α-cristobalite SiO2(101) with 4.9 single silanols per nm², band of the Hf-Cl stretch of Cl bonded to Hf (the higher in wavenumber of 2 such; one mode per cell) at the reacting site after the step O-HfCl3* + MeOH → O-HfCl2(OMe)* + HCl (earlier: HfCl4 binds at O-H and loses Cl as HCl), 1.6 nm² cell by PBEsol (remark: not checked against measurements; the product may have lower forms; less sure, as it couples to atoms that were held) → infrared band strength per cell for out-of-plane polarisation 35 km/mol